First-principles data

[r²SCAN] sodium tantalum oxide (NaTaO₃) (R3c): net spin moment = 0.00 μB/atom